Computed values

With PBEsol, we obtain for Zr5C4O in R-3m a compression modulus of 225 GPa.
Calculations on CdZn5S4Te2 in R3 with PET-OMat-S (machine-learned potential) yield a compression modulus of 56 GPa.